First-principles data

CrK₃O₄ (space group Fmm2), at T = 300 K
functional: r2SCAN+U
volumetric heat capacity at constant volume: 1.98 MJ/(m³ K)

KLiTmF5 (space group P21/c), at 300 K
functional: r²SCAN
wavenumber below which vibrational modes carry 50% of the heat current: 48 1/cm
wavenumber below which vibrational modes carry 90% of the heat current: 140 1/cm

AsCs₂LiO₄ (space group Cmc2₁)
functional: r²SCAN
Fröhlich polaron constant α of conduction electrons: 3.44
polaron binding energy for electrons: 117 meV
polaron effective mass m*p (electron): 0.94 m0
Fröhlich electron-phonon coupling parameter for holes: 15.5
⟨ħω_LO⟩: 32 meV

BiInO₆Te (space group P3̄1c), at T = 600 K
functional: r²SCAN
50% thermal conductivity accumulation frequency at 100 nm grain size: 60 1/cm
90% thermal conductivity accumulation frequency at 100 nm grain size: 420 1/cm